First-principles data

Crystal & Space group & Case & Theory & Result & experimental value \\
\hline
AcAlSi2 & P-3m1 & - & DFT-r2SCAN & density 5.53 g/cm³; energy above competing phases -4 meV/atom; cohesive energy 4.60 eV/atom; states at Fermi level 0.28 per eV per atom & - \\
Hf$_3$Pd$_2$ & I4/mmm, tetragonal & without spin polarization & DFT-r2SCAN & density 13.12 g/cm³; cohesive energy 5.99 eV/atom; states at Fermi level 0.96 per eV per atom & - \\
WOBr$_2$ & Immm, orthorhombic & - & r2SCAN+U+rVV10 & density 6.59 g/cm³; energy above competing phases 69 meV/atom; states at Fermi level 0.10 per eV per atom & WOBr2 (phase not stated): density 6.13 g/cm³ \\
Sr$_3$Fe$_3$O$_8$ & Cm, monoclinic & - & DFT-r2SCAN & density 5.31 g/cm³; energy above competing phases 21 meV/atom; cohesive energy 5.35 eV/atom & - \\
calcium imide (CaNH) & Pnma, orthorhombic & - & DFT-r2SCAN & density 2.68 g/cm³; energy above competing phases 32 meV/atom; cohesive energy 3.96 eV/atom & - \\
antimony(III) phosphate (SbPO$_4$) & Fddd, orthorhombic & - & DFT-r2SCAN & density 3.04 g/cm³; energy above competing phases 48 meV/atom; cohesive energy 4.86 eV/atom & SbPO4 (P21/m): density 4.45 g/cm³ (X-ray density) \\
manganese tetrafluoride (MnF$_4$) & P$\bar{4}$2$_1$m, tetragonal & - & r2SCAN+U & density 3.70 g/cm³; energy above competing phases 15 meV/atom & - \\
Sr2TiReO6 & I4/m, no. 87 & - & DFT-r2SCAN & density 6.87 g/cm³; cohesive energy 6.18 eV/atom; states at Fermi level 0.084 per eV per atom & - \\
Ba$_3$Cd$_4$Zn$_6$Al$_2$ & I4/mmm, tetragonal & - & DFT-r2SCAN & density 6.04 g/cm³; energy above competing phases 41 meV/atom; cohesive energy 2.01 eV/atom; states at Fermi level 0.55 per eV per atom & - \\
AuGaO2 & P63/mmc & - & DFT-r2SCAN & density 10.31 g/cm³; energy above competing phases 3 meV/atom; cohesive energy 4.32 eV/atom & - \\
Ni$_3$Ge$_2$Si & P6$_3$/mmc, hexagonal & - & DFT-r2SCAN & density 7.25 g/cm³; energy above competing phases 79 meV/atom; cohesive energy 4.67 eV/atom; states at Fermi level 0.43 per eV per atom & - \\
MgNi6Ge6 & P6/mmm & - & DFT-r2SCAN & density 7.86 g/cm³; energy above competing phases 72 meV/atom; cohesive energy 4.28 eV/atom; states at Fermi level 0.54 per eV per atom & - \\
Sr$_2$PCl & R$\bar{3}$m, rhombohedral & - & DFT-r2SCAN & density 3.33 g/cm³; energy above competing phases -35 meV/atom; cohesive energy 4.02 eV/atom & - \\
copper hydroxide fluoride (Cu(OH)F) & P2$_1$/c, monoclinic & - & DFT-r2SCAN & density 4.22 g/cm³; energy above competing phases -15 meV/atom; cohesive energy 3.80 eV/atom & - \\
CaNi$_4$B$_4$ & P4$_2$/nmc, tetragonal & - & DFT-PBE & density 5.89 g/cm³; energy above competing phases 66 meV/atom; cohesive energy 5.41 eV/atom; states at Fermi level 0.52 per eV per atom & - \\
UPS & P4/nmm, tetragonal & - & DFT-r2SCAN & density 8.33 g/cm³; energy above competing phases -80 meV/atom; cohesive energy 5.41 eV/atom; states at Fermi level 0.46 per eV per atom & - \\